First-principles data

GGA-PBEsol run on (110) VCrFeSi surface in F-43m, 8.0 Å slab finished: E_surf = 2.71 J m⁻²
HISS run on (101) RhSn₂ surface in I4/mcm, 10.6 Å slab (remark: doubtful: it includes the strain energy of another functional's geometry) finished: E_surf = 0.94 J m⁻²
HSEsol run on (10-10) Bi₂SbTe surface in R-3m, 8.0 Å slab (remark: doubtful: it includes the strain energy of another functional's geometry) finished: E_surf = 0.35 J m⁻²
GGA-PBEsol run on YAgS2 in C2/m, (100) surface, 13.0 Å film finished: E_surf = 0.38 J m⁻²
LDA run on (110) TiRhCoSn surface in F-43m, 6.5 Å slab (remark: not the ground state; doubtful: it includes the strain energy of another functional's geometry) finished: E_surf = 1.74 J m⁻²
SOGGA run on Ir2Co in C2/m, (100) surface, 4.7 Å film (remark: doubtful: it includes the strain energy of another functional's geometry) finished: E_surf = 3.52 J m⁻²
r²SCAN run on AgSn4 in P4/nbm, (101) surface, 8.8 Å film finished: E_surf = 0.38 J m⁻²
GGA-PBEsol run on (010) CoSn₄ surface in Ccce, 5.7 Å slab finished: E_surf = 0.58 J m⁻²
MACE-MPA-0 (machine-learned potential) run on (010) CdSnHg₂Se₄ surface in Pmn2₁, 15.0 Å slab finished: E_surf = 0.11 J m⁻²
SCAN+rVV10 run on (101) Rb₂TeCl₂Br₄ surface in I4/m, 18.3 Å slab (remark: doubtful: it includes the strain energy of another functional's geometry) finished: E_surf = 0.11 J m⁻²
LDA run on TiPtAu in I4mm, (110) surface, 11.8 Å film (remark: doubtful: it includes the strain energy of another functional's geometry) finished: E_surf = 2.03 J m⁻²
HSE run on (11-20) YSc₂Pd₄Zn surface in R-3m, 11.4 Å slab (remark: doubtful: it includes the strain energy of another functional's geometry) finished: E_surf = 1.18 J m⁻²
WC run on SrSnS2 in Pmn21, (110) surface, 11.7 Å film finished: E_surf = 0.87 J m⁻²
LDA run on (101) Ag₄Cu surface in P4/mmm, 8.4 Å slab (remark: doubtful: it includes the strain energy of another functional's geometry) finished: E_surf = 1.40 J m⁻²
vdW-DF-cx run on (100) Pd₆CuZn₂ surface in Fmmm, 8.0 Å slab (remark: doubtful: it includes the strain energy of another functional's geometry) finished: E_surf = 2.03 J m⁻²
r²SCAN+SOC run on (11-20) Sc₂SiSe surface in R-3m, 7.6 Å slab finished: E_surf = 1.33 J m⁻²